Simulation summary

formula; case; functional; remark; result
Si(001)-2×1 with adsorbed H on all spectator sites; "band of the Si-H stretch of SiH2 bonded to two Si (the lower in wavenumber of 2 such; one mode per cell) at the reacting site before the step Cl* + H* → HCl(g) (with both atoms from the first of two neighbouring top atoms that aren't dimerised (SiH-Cl and SiH-H); each site atom also has an outer H), 2.4 nm² cell"; r2SCAN+rVV10; -; "mean length of the stretching bonds 1.492 Å; Cartesian force constant between the bond's two atoms (along the bond) 15.9 eV/Å²"
OH-terminated amorphous SiO₂ (4.1 OH nm⁻²); band of the antisymmetric Si-Cl stretch of Cl bonded to Si (3 modes per cell) at the reacting site after the step O-H* + Si2Cl6 → O-Si(SiCl3)Cl2* + HCl (SiCl3 = trichlorosilyl), 1.5 nm² cell; rev-vdW-DF2; "one small patch, and a learned potential made the glass; the product may have lower forms"; mean length of the stretching bonds 2.051 Å